Computed values

Formula	System	Method	Remark	Result
an O vacancy with added H near the interface of amorphous HfO2 on amorphous InGaZn4O7	1.8 Å into the amorphous HfO2 from interface 1	HISS	one site in one model; one charge is only metastable; the passivant doesn't stay bonded at the defect; includes a wider rearrangement of the stack; the same calculation in HSE06 missed its lab check	transition level above valence band of amorphous InGaZn4O7 (+3/+2) 6.34 eV; transition level above valence band of amorphous InGaZn4O7 (+3/+1) 4.04 eV
single oxygen vacancy flanked by 2 N that substitute for 2 O, near the interface of amorphous Al2O3 on amorphous InGaZn4O7	0.2 Å from interface 1 on the amorphous Al2O3 side	hybrid DFT (HSE06)	one site in one model; one charge is only metastable; includes a wider rearrangement of the stack; this method missed its lab check	transition level above valence band of amorphous InGaZn4O7 (0/-1) 3.49 eV